{"compound": "triclinic Bi4Nb2O11", "space_group": "P-1, triclinic", "method": "r2SCAN meta-GGA", "magnetic moment [μB/atom]": 0.0}
{"compound": "orthorhombic LaY2Mg2", "space_group": "Cmcm, orthorhombic", "method": "r2SCAN meta-GGA", "remark": "the magnetic order is undecided", "magnetic moment [μB/atom]": 0.1}
{"compound": "monoclinic PrY3S6", "space_group": "P21/m, monoclinic", "method": "AMSET (on r2SCAN's bands)", "mobility of electrons in the photodiode [cm²/(V s)]": 28.0, "mobility of holes in the photodiode [cm²/(V s)]": 25.0}
{"compound": "orthorhombic chromium dioxide", "space_group": "Pnma, orthorhombic", "expt.": "CrO2 (P42/mnm): saturation moment per atom = 0.653 μB (powder)", "method": "r2SCAN+U", "magnetic moment [μB/atom]": 0.7}